gas-phase reaction between SiH2Cl2 and CF3 yielding SiHCl2 and CHF3 by abstraction | r2SCAN-D4//ωB97X-D3(BJ) | reaction enthalpy at 298 K -56.3 kJ/mol
gas-phase reaction SiH2Br2 + H2O → SiHBr2(OH) + H2 | ωB97M(2)//PBE0-D3(BJ) | reaction enthalpy at 298 K -94.7 kJ/mol
vapor-phase ligand metathesis of HfI4 with Si2H6 giving HfHI3 and SiH3SiH2I | ωB97M-V//ωB97X-D3(BJ) (remark: not checked against measurements) | reaction enthalpy at 298 K 105.0 kJ/mol | Gibbs energy of reaction at 100 °C and 1 bar 90.6 kJ/mol | Gibbs energy of reaction at 200 °C and 1 bar 86.2 kJ/mol | Gibbs energy of reaction at 300 °C and 1 bar 81.7 kJ/mol | Gibbs energy of reaction at 400 °C and 1 bar 77.0 kJ/mol
the gas-phase reaction Al(N(CH3)2)3 → Al(N(CH3)2)2 + N(CH3)2 | RPBE//PBE0-D3(BJ) (remark: not checked against measurements) | reaction enthalpy at 298 K 311.3 kJ/mol